Cd4S2TeSe [Pm], 1/1 superlattice | DFT-PBEsol | average nearest-neighbor distance around Se (CN = 4): 2.627 Å | average nearest-neighbor distance around Te (CN = 4): 2.764 Å
Zn4TeSeS2 [Cm], 1 + 1 superlattice | DFT-r2SCAN | average nearest-neighbor distance around Se (CN = 4): 2.463 Å | average nearest-neighbor distance around Te (CN = 4): 2.574 Å
Cd2Hg2Zn2Se3S3 [Pc], 2/2 superlattice | DFT-PBEsol | average nearest-neighbor distance around Se (CN = 4): 2.576 Å | average nearest-neighbor distance around S (CN = 4): 2.478 Å